DFT results

We ran PBE+D3(BJ) on the (100) face of ZnHg2SeTe2 in Imm2, no. 44 (8.8 Å slab) and found that its ionisation energy is 5.0 eV. When the (110) face of InP (indium(III) phosphide) (4.2 Å slab) is calculated with DFT-PBE, the computed band gap E_g is 1.8 eV. Experimentally, bulk InP (F-43m) has a band gap of 1.29 eV (298 K). We ran RPBE on the Fe(Ti) defect in rhombohedral barium titanium oxide (1-in-7 replacement) (remark: doubtful: it includes the strain energy of another functional's geometry) and found that its energy of substitution is 6.4 eV. We ran DFT (LDA) on the (010) surface of Ga3Al2AsSb4 in Cm (8.6 Å film) and found that its ionisation energy is 4.9 eV. When Ni4SiGeO8 in F-43m, no. 216 is calculated with DFT-PBEsol, the electron effective mass is 0.71 mₑ. We ran DFT (LDA) on the (010) face of CuAuSb in Pmm2, no. 25 (10.5 Å slab) (remark: doubtful: it includes the strain energy of another functional's geometry) and found that its surface energy σ is 1.0 J/m2. When MgCaGe in F-43m, no. 216 is calculated with PET-OMat-S (machine-learned potential), the formation energy per atom is -0.5 eV per atom. When Mg2GeSnN4 in Pc, no. 7 is calculated with DFT-PBE, the volume is 13 Å3/atom.